* Si (Fd-3m), interstitial Cr at the perfect screw dislocation, Burgers vector 1/2⟨110⟩, line along ⟨110⟩, core structure: glide set, reconstructed with a double period, one defect per 15.4 Å of line: r²SCAN (remark: this method missed its lab check; the clean core has a lower form, which was corrected for) defect–dislocation binding energy at EF = EV + 0.21 eV, positive for attraction 0.67 eV, defect–dislocation binding energy at EF = EV + 0.57 eV, positive for attraction 0.86 eV